First-principles data

[rSCAN] Cd2Hg2ZnS5 [Imm2], (100)-oriented surface, 8.1 Å film: computed band-gap energy = 1.52 eV